Task: estimate the PET-MAD-S 1.6 (machine-learned potential) result for Si4Ge5C (#160) (remark: without LO-TO splitting).
Answer: top zone-centre optical mode 643 cm⁻¹

Task: estimate the GGA-PBE result for lithium copper sulfide (LiCuS) (#194) (+3% equibiaxial strain in (0001), other strain components zero) (remark: without LO-TO splitting).
Answer: top zone-centre optical mode 331 cm⁻¹